DFT results

HSE06 on r2SCAN geometries predicts that an H atom (neighbours Zn at 1.65 Å (which has 3 O), Zn at 1.71 Å (3 O); nearest O at 2.92 and 3.00 Å) at an O vacancy holding one H (charge +1; as H on metal; the missing O was bonded to 1 Ga and 3 Zn; nearest metals Zn at 1.8 Å, Zn at 1.9 Å, Zn at 2.6 Å, Ga at 3.0 Å and In at 3.4 Å) in amorphous InGaZnO4 (remark: such values missed their lab check, which had only other elements; a learned potential made the glass; the sign means little, as η is near 1) has a quadrupole coupling C_Q of ²H of 0.044 MHz and a field-gradient asymmetry η of 0.90.